SCAN gives monoclinic TaNbO5 (No. 11) (-3.6% uniaxial strain along [010]) a computed band gap of 2.71 eV.

PBE predicts that monoclinic Co4Ni4Si3Ge (No. 6) (-1% uniaxial strain along [010]) has a computed band gap of 0.00 eV.

PBEsol gives a two-dimensional crystal of Ti2Sn2S7Se (+0.8% uniaxial strain along a shortest lattice vector) a computed band gap of 0.00 eV.

PW91 gives CsGeI2Br (Pmmm) (at 1 GPa) a computed band gap of 1.49 eV.

PBEsol gives monoclinic LuScSi2O7 (No. 5) (+3% biaxial strain in the (001) plane, other dimensions held) a computed band gap of 4.41 eV.

HSE06@PBE predicts that orthorhombic TaSbO5 (No. 65) (at 20 GPa) has a computed band gap of 2.80 eV.

r2SCAN predicts that monoclinic InBN2 (No. 8) (+1% uniaxial strain along [010]) has a computed band gap of 0.45 eV.

r2SCANh predicts that SnSiO4 (Cmmm) has a computed band gap of 3.82 eV.

HSE06 gives monoclinic AlScTa2O8 (No. 3) a computed band gap of 5.19 eV.

HSE06 predicts that K2TaNbO6 (Fm-3m) (-2.4% biaxial strain in the (001) plane) has a computed band gap of 3.15 eV. Experiment gives unstrained KTa0.5Nb0.5O3 (alloy) a band gap of 3.6 eV.

PBEsol gives NbNi3 (Pmmn) (-1% biaxial strain in the (001) plane) a computed band gap of 0.00 eV.

PBE gives cubic Mg2AlTaO6 (No. 225) a computed band gap of 1.70 eV.